Compound; Symmetry; System; experiment; Functional; Remark; Result
β-silver bismuth diselenide; -; -; AgBiSe2 (P-3m1): formation enthalpy -0.244 eV/atom (298 K, EMF); DFT-r2SCAN; doubtful: it includes the strain energy of another functional's geometry; heat of formation -0.3 eV per atom
MgZnSc₄O₈ (magnesium zinc scandium oxide); F4̄3m; -2.4% uniaxial strain parallel to [001]; -; DFT-r2SCAN; -; electron band mass 0.63 m0